Compound	Symmetry	Theory	Average Pb-site bond length (6 nearest neighbors) [Å]
SnPbSi2O8	P2/m	r2SCAN	2.131